Calculated properties

compound, symmetry, case, method, remark, result
amorphous SiO2 with 4.1 OH per nm², -, "band of the antisymmetric Hf-Cl stretch of Cl bonded to Hf (one mode per cell) at the reacting site after the step O-H* + HfCl4 → O-HfCl3* + HCl, 1.5 nm² cell", rev-vdW-DF2, "such values missed their lab check in r2SCAN+rVV10; one small patch, and a learned potential made the glass; the product may have lower forms; less sure, as it couples to atoms that were held", vibrational frequency in the harmonic approximation 321 cm^-1
amorphous Si₅₂N₅₆H₁₆ (a model of Si-rich SiN:H at 13 at.% H concentration), -, "reaction Si-Si + H2 → Si-H + H-Si of one molecule with one Si-Si bond, local environment of one typical 2.43 Å bond: 1 H, 2 N and 1 Si around the attacked Si, 3 N and 1 Si around the departing Si, with angles of 91°, 98° and 145° to the bond at the latter", rev-vdW-DF2 on r²SCAN+rVV10 geometries, "barely checked against measurements; the glass is a bond-switching model; other bonds change too; probably about 0.2 eV too low, to judge by coupled cluster on molecules", transition state energy E_TS (referenced to the free gas and pristine glass) 2.23 eV; activation energy relative to the molecule's lowest-energy state next to the bond 2.30 eV
H-decorated V_O near the interface between amorphous Al₂O₃ and the (2̄01) face of β-Ga₂O₃, -, "interface 1, 3.3 Å deep in β-Ga₂O₃", DFT-HSE06, one site in one model; the passivant doesn't stay bonded at the defect; this method missed its lab check, E(+3/+1) − E_V(β-Ga₂O₃) 2.20 eV
a-InZnO (In:Zn = 1:5), -, "In atom (bonded to 5 O; 3.02 Å from the defect) at an O vacancy holding one H (charge +1; as H on metal; the missing O was bonded to 4 Zn; nearest metals Zn at 1.9 Å, Zn at 2.0 Å, Zn at 2.0 Å, Zn at 2.6 Å and In at 3.0 Å)", DFT-r2SCAN, "such values missed their lab check, which had only other elements; a learned potential made the glass", nuclear quadrupole interaction constant C_Q(¹¹⁵In) -272 MHz; quadrupolar asymmetry 0.23
gaseous AlH3(AsH3), -, name: (arsine)trihydridoaluminium, binary-encounter-Bethe (BEB) theory on G0W0 levels//ωB97X-D3(BJ), not checked against measurements, electron collisional ionisation rate coefficient in a Maxwellian plasma with kT_e = 2 eV 3.3e-16 m³/s; electron collisional ionisation rate coefficient in a Maxwellian plasma with kT_e = 3 eV 2.8e-15 m³/s; electron collisional ionisation rate coefficient in a Maxwellian plasma with kT_e = 5 eV 1.8e-14 m³/s; electron collisional ionisation rate coefficient in a Maxwellian plasma with kT_e = 10 eV 8.4e-14 m³/s
W on the Mo site at the coincidence interface between tetragonal MoSi₂(110) and Ti-terminated TiN(111), -, "0.71 nm² of interface per solute atom, surface cell ratio 4:9, relative rotation 0.1°, residual TiN strain 0.9% / 0.6%", DFT-r2SCAN, "this method missed its lab check; an idealized interface, with no sites tried inside the TiN; the conductor would break within itself first", "Rice-Wang strengthening energy per solute atom (positive = strengthening, negative = embrittling), solute remaining on the TiN surface 4.15 eV; change in ideal work of separation per unit area on solute segregation, solute remaining on the TiN surface 0.94 J/m2"
a 3-atom Sb cluster on β-Si3N4(10-10) with 4.5 NH2 and 4.5 NH per nm², -, "lowest form found, unreacted with the surface", r²SCAN+rVV10, this method missed its lab check, cluster binding energy per atom vs. separated adatoms on the surface (positive = bound) 1.73 eV; binding energy per atom relative to free atoms (positive = bound) 2.14 eV
bare MgO(100), -, "ordered monolayer of the amine C10H6F17N (R-NH2 → RNH2*, R = 1H,1H,2H,2H-perfluorodecyl), 2.84 molecules per nm², 1 per cell", rev-vdW-DF2, this kind of calculation missed its lab check; such changes were mostly too negative, "ΔΦ (vacuum level shift, no band bending) -0.52 eV"
rutile MgF₂, -, Ru interstitial defect, DD-RSH-CAM, a lower state may be missing; less sure for a partly filled d or f shell; the host's gap may be too wide; this method missed its lab check, (0/−2) defect level above the top of the valence band 12.15 eV; (0/−2) defect level below the bottom of the conduction band 2.06 eV
"Ge-H bond oxidation by H₂O₂ with NH₃ in aqueous solution, Ge(GeH₃)₃-H cluster model of germanium", -, "3 more explicit waters, c(etchant) = 1 mol/L, etchant preassembled, oxidation in one step", ωB97M-V/SMD//B3LYP-D4, "this method missed its lab check; probably too high, as this functional overestimates saddles with a long O-O bond", "activation Gibbs energy ΔG‡ with respect to separated reactants, Ge–O and H–O bonds forming, Ge–H and O–O bonds breaking, H transfer, 25 °C 146.7 kJ mol⁻¹"
diamond cubic Si, Fd3̄m, "complex of an In substitutional and a Sn substitutional, total magnetic moment 1 μB for q = 0 and 0 μB for q = -1", HISS, "the pair isn't bound at some charges; such barriers missed their lab check, and real ones can be far lower", "Marcus electron-capture barrier, q = 0 0.84 eV; nonradiative hole capture barrier in the Marcus approximation, charge state -1 before capture 0.15 eV"
"F adsorbed on clean Pd(111), coverage 7.6 nm⁻²", -, "removal of one surface atom as Pd(g), 0.79 nm² surface cell", RPBE//r²SCAN+rVV10, "not checked against measurements; a rebuilt layer, which a real surface needn't reach; an upper bound; its electronic state is in doubt; r2SCAN+rVV10's magnetism here may be an artefact", "lowest removal energy found among the sites, with any ligands supplied by the surface 3.16 eV"
HfO₂ on Al₂O₃ (both amorphous), -, Hf atom (bonded to 5 O at 2.03 to 2.76 Å; 1.8 Å from the defect's centre; 0.5 Å into the amorphous HfO2 from the interface) at an O vacancy (charge -2; 0.5 Å into the amorphous HfO2 from the interface) in a stack, r²SCAN ΔSCF on HSE06 geometries, atoms' shifts narrowly missed their lab check; one small model of the interface; includes a wider rearrangement of the stack; the frozen core made Hf's shifts 21% too large in test molecules, Hf 4f chemical shift relative to the same atom in the absence of the defect -1.63 eV
(011̄2)-oriented InF₃ surface, -, "reaction In(OH)* + F* + H2O(g) → In(OH)2* + HF(g) at a top In atom (originally bonded to 6 F), 1.17 nm² surface cell", ωB97M-V//r²SCAN+rVV10, not checked against measurements, energy of reaction for ligand uptake 0.14 eV
amorphous In-Ga-Zn oxide (In:Ga:Zn = 1:4:1), -, "Ga atom (bonded to 4 O; to 5 O without the defect; 3.47 Å from the defect) at interstitial H (charge -1; as a hydroxyl; nearest metals Ga at 2.4 Å, Ga at 2.6 Å, Zn at 2.7 Å, Ga at 2.8 Å and In at 3.0 Å)", DFT-r2SCAN, "not checked against measurements; a learned potential made the glass; it may ionize in a larger cell; metals trap two of the electrons, and in HSE06 such forms are almost never as stable as charge +1; without the cell's charged background, about 0.2 eV higher per unit of positive charge; with the core hole its sign may differ", initial-state contribution to the Ga 1s binding energy shift from the average over Ga atoms in the defect-free film 0.03 eV; initial-state ΔBE(Ga 1s) vs. the same atom without the defect 0.10 eV
Cl on O's site in amorphous In-Zn oxide (In:Zn = 2:1), -, -, HSE06 (relaxed in HSE06), "a learned potential made the glass; not checked against measurements; some sites trap no further electrons; some of its traps are shallow in r2SCAN, and may ionise in a larger cell", standard deviation among sites of the thermodynamic charge transition level (+1/-1) 0.38 eV